interstitial O near the interface of SiO2 on the polar faces of 4H-SiC, 2.2 Å into the 4H-SiC from interface 2, the C face, (000-1), of 4H-SiC against SiO2, bonded to 3 Si at charge +2, bonded to 1 C + 2 Si at charge -2; HISS (remark: one site in one model; involves a charge that breaks a bond of the interface's own; the same calculation in HSE06 missed its lab check); Hubbard U of the defect level, U_eff, with q = -1 as the middle charge state 0.15 eV